[r²SCAN] Ta-doped Σ13 (431)[1̄11] symmetric tilt grain boundary in bcc Mo, substituting for Mo 2.3 Å from the boundary plane, one solute atom per 1.01 nm² (remark: this method missed its lab check): segregation energy ΔE_seg from a bulk Mo substitutional site (negative if bound) = 0.22 eV